DFT results

With r2SCAN meta-GGA, we obtain for an O atom (neighbours Ga at 1.83 Å (which has 4 O), Zn at 1.89 Å (3 O), Zn at 1.97 Å (4 O); 2.54 Å from the defect) at an O vacancy holding one H (charge -1; as H on metal; the missing O was bonded to 1 Ga and 2 Zn; nearest metals Ga at 1.8 Å, Zn at 2.0 Å, Zn at 2.7 Å, Ga at 3.0 Å and Ga at 3.3 Å) in a-InGaZnO$_{4}$ obtained at a quenching rate of 3 K ps⁻¹ (remark: such values missed their lab check; a learned potential made the glass; metals trap two of the electrons, and in HSE06 such forms are almost never as stable as charge +1; includes a lasting rearrangement of the glass) a NQCC C_Q for ¹⁷O of 5.11 MHz and an EFG asymmetry parameter η of 0.63.

With LAK on r²SCAN geometries, we obtain for an O atom (bonded to 1 Ga and 3 Zn at 1.92 to 2.04 Å) in amorphous Ga-Zn mixed oxide with a molar Ga-to-Zn ratio of 1:2 (quenched structure 2, no defects) (remark: such values missed their lab check; a learned potential made the glass) a NQCC C_Q for ¹⁷O of 1.85 MHz.

Calculations on an O atom (bonded to 1 In, 1 Ga and 2 Zn at 1.97 to 2.19 Å) in amorphous multicomponent oxide with In, Ga and Zn cations in a mole ratio of 2:1:2 (quenched structure 3, no defects) with HSE06 on r²SCAN geometries (remark: such values missed their lab check; a learned potential made the glass) yield a NQCC C_Q for ¹⁷O of 3.71 MHz.

With HSE06 on r²SCAN geometries, we obtain for an O atom (bonded to 4 Zn; 3.01 Å from the defect) at interstitial H (charge -1; as a hydroxyl; nearest metals In at 2.5 Å, Zn at 2.7 Å, Zn at 2.7 Å, Zn at 2.7 Å and Zn at 2.7 Å) in amorphous multicomponent oxide with In, Ga and Zn cations in a mole ratio of 1:1:4 (remark: such values missed their lab check; a learned potential made the glass; metals trap two of the electrons, and in HSE06 such forms are almost never as stable as charge +1; includes a lasting rearrangement of the glass) a NQCC C_Q for ¹⁷O of -2.42 MHz.